Simulation summary

amorphous niobium lanthanum oxide (La/(Nb+La) = 0.33) | r2SCAN with HSE06's shift (remark: a learned potential made the glass) | calculated Tauc gap: 4.45 eV | refractive index at 633 nm: 2.125
amorphous Ta91Ti9 oxide | r2SCAN with HSE06's shift (remark: a learned potential made the glass) | calculated Tauc gap: 4.51 eV | refractive index at 633 nm: 2.144